1. (0001) surface of β-Si₃N₄ bearing 6.0 OH and 6.0 NH per nm², one impact of a neutral 50 eV Ar atom, θ = 0°, aim point 0.1 Å from the topmost Si atom, impact parameters 0.96 Å to O at 1.2 Å above the top and 1.84 Å to H at 1.1 Å above the top, T = 0 K: r2SCAN meta-GGA (remark: not checked against measurements; one trajectory, not a mean) lasting energy change (of the relaxed slab and whatever left it, at rest, over the untouched slab and the free projectile) 4.17 eV
2. clean Si(100) surface with the p(2×2) buckled-dimer reconstruction, one impact of a neutral 25 eV Ne atom, incidence: normal, aim offset: 0.1 Å from the highest Si, impact parameters: 0.10 Å (Si, top) and 1.82 Å (Si, 1.4 Å below top), slab: 0 K: RPBE on r²SCAN geometries (remark: not checked against measurements; the slab is thin for this impact; not converged with the k-mesh; one trajectory, not a mean) lasting energy change (of the relaxed slab and whatever left it, at rest, over the untouched slab and the free projectile) 5.35 eV